HISS gives the neutral V_Rh defect (next to 1 Pd and 11 Rh) in Rh-Pd compound Rh8Pd (I4/mmm, No. 139) (27-atom cell) a near-Fermi-level density of states (DOS, window half-width ≈ 0.4 eV) of 0.838 states/eV per atom.
SCAN+rVV10 predicts that CsNaCdO2 (cesium sodium cadmium oxide) (C2/c, No. 15) has a hole conductivity effective mass (directional harmonic mean) of 1.557 mₑ.
SOGGA predicts that the (100) surface of MgGaNO (Pca21) (5.6 Å film) has an IP of 5.0 eV.
HISS gives the (001) facet of CsBH4 (F-43m, No. 216) (14.4 Å film) an IP of 7.8 eV.
HSEsol predicts that InAl2Ga2BP6 (Cm, No. 8) has a calculated electronic band gap of 1.4 eV.
SevenNet-l3i5 (machine-learned potential) gives the Au-Cu-Mg-Zn compound AuCu4Mg3Zn (Fmm2, No. 42) a volume per atom of 15 Å^3/atom.
AM05 gives MgPb2Se3 (P-3m1) a calculated widest band gap in the vicinity of the Fermi level of 0.217 eV and a calculated highest occupied to lowest unoccupied eigenvalue gap of 0.217 eV.
vdW-DF-C09 gives Cl substituting for S in LuSBr (Pmmn) (1 in 8) (remark: doubtful: it includes the strain energy of another functional's geometry) a substitution energy E_sub of 0.9 eV.
r2SCAN+D3(BJ) gives the Ga_Hg defect in Na2HgSnSe4 (sodium mercury tin selenide) (I-4, No. 82) (1 in 4) (remark: doubtful: it includes the strain energy of another functional's geometry) a substitution energy E_sub of -0.4 eV.
r2SCAN meta-GGA gives the Y_Sc defect (next to 2 Hf and 10 Sc) in Sc-Hf compound Sc7Hf2 (P-31m, No. 162) (4.76% Y) a near-Fermi-level density of states (DOS, window half-width ≈ 0.4 eV) of 1.484 states/eV per atom.
HSE06 hybrid DFT gives the Zn_Ag defect (5-fold site) in La-Ag-In-Al compound La2Ag3InAl4 (P-4m2, No. 115) (1 in 12) a near-Fermi-level density of states (DOS, window half-width ≈ 0.4 eV) of 0.362 states/eV per atom.
r2SCAN+SOC gives the (110) facet of Zr-Ta-Ir compound ZrTaIr2 (P4/mmm, No. 123) (10.5 Å film) a specific surface energy of 2.4 J/m^2.